DFT results

The (10-1) facet of N6Sc5Zr (C2/m) was studied in r2SCAN meta-GGA, where its work function φ equals 2.40 eV.
The (211) facet of B2 PdSc was studied in DFT (PBEsol), where its work function φ equals 3.42 eV.